Bi2NaRbO4 [C2]
functional: SevenNet-0+D3(BJ) (machine-learned potential)
remark: doubtful: it relaxed to a cell whose proportions differ from the given one's by over 8%
shear modulus (Hill average): 15.21 GPa
Young's modulus (Hill average): 38.70 GPa
Poisson's ratio (Hill average): 0.273
longitudinal speed of sound in a polycrystal: 2.754 km/s
transverse speed of sound in a polycrystal: 1.540 km/s
elastic Debye temperature: 190.9 K